Crystal; System; Method; Remark; net Bader charge of the reacting Pt atom at the saddle point [e]; net Bader charge of the reacting W atom at the saddle point [e]; net Bader charge of the reacting Cl atom at the saddle point [e]
bare Pt(111); "reaction WCl4* → WCl3* + Cl* (further dissociation; following WCl5 → WCl4* + Cl*; the grafted W is bonded to three Pt of the surface), 1.07 nm² cell"; r2SCAN+rVV10; its electronic state is in doubt; 0.14; 1.98; -0.40